First-principles data

TM run on In2Te3Ti (P21/m) (remark: doubtful: it includes the strain energy of another functional's geometry) finished: formation energy = -0.40 eV per atom
DFT (PBEsol) run on Cr2GaRu3 (P4/mmm) finished: elastic constant C13 = 217.3 GPa, elastic constant C33 = 330.5 GPa, elastic constant C44 = 153.5 GPa, largest spin moment on one atom = 1.504 μB, magnetocrystalline anisotropy (positive for an easy axis) = 0.019 meV/atom, magnetocrystalline anisotropy per volume (positive for an easy axis) = 0.238 MJ/m³